DFT results

When MgZr3Zn2NiAl2 in Amm2 is calculated with DFT (r2SCAN), the near-Fermi-level density of states (DOS, window half-width ≈ 0.2 eV) is 0.328 states/eV per atom. We ran DFT (r2SCAN) on ordered BaS0.5Te0.5 in R-3m and found that its single-crystal elastic constant C33 is 56.90 GPa, its single-crystal elastic constant C44 is 28.79 GPa, its Poisson's ratio (Voigt–Reuss–Hill average) is 0.257, its longitudinal wave speed cL in a polycrystal is 3.713 km s⁻¹, its isotropic aggregate VS is 2.122 km s⁻¹ and its Debye temperature derived from elastic moduli is 208.5 K.